Calculations on Ca6Bi2ON (Fm-3m) with DFT-r2SCAN yield a DOS at the Fermi level of 0.23 per eV per atom. With DFT-r2SCAN, we obtain for Zn₂NiCo (I4/mmm) an average Bader charge of Co of 0.02 e, an average Bader charge of Ni of -0.30 e and an average Bader charge of Zn of 0.14 e. Calculations on CuAgSr₂F₈ (P1̄) with DFT-r2SCAN yield a single-crystal elastic constant C24 of -13.6 GPa, a single-crystal elastic constant C25 of 5.2 GPa, a single-crystal elastic constant C26 of -11.6 GPa, a single-crystal elastic constant C34 of -6.5 GPa, a single-crystal elastic constant C35 of 2.2 GPa and a single-crystal elastic constant C36 of -5.0 GPa. With DFT-r2SCAN, we obtain for AlCuPtMg (F4̄3m) a ratio of absorption cross-section to particle volume for a small sphere suspended in water at wavelengths of 400 to 700 nm of 24 μm²/μm³ and a ratio of absorption cross-section to particle volume for a small sphere suspended in water at wavelengths of 700 to 1350 nm of 1.8 μm²/μm³. Calculations on K3Nd(PO4)2 (P21/m) with DFT-r2SCAN yield a formation energy per atom of -2.81 eV per atom. Calculations on K2HfSb2O6 (P-3m1) with r2SCAN+rVV10 yield an E_hull of 46 meV/atom, an atomisation energy per atom of 5.08 eV per atom, a crystallographic density Dx of 4.84 g cm⁻³ and a spin-orbit-corrected formation energy per atom of -2.235 eV per atom. Calculations on Pd₃Ca₃Ge (Cmcm) with DFT-r2SCAN yield a formation energy per atom of -0.72 eV per atom. With DFT-r2SCAN, we obtain for BiAsO4 (Pmn21) a 4p orbital population per As atom (occupied states) of 1.2, a normalized first moment of the occupied As 4p projected density of states about the VBM of -4.91 eV, a 2p orbital population per O atom (occupied states) of 5.0 and a normalized first moment of the occupied O 2p projected density of states about the VBM of -2.78 eV.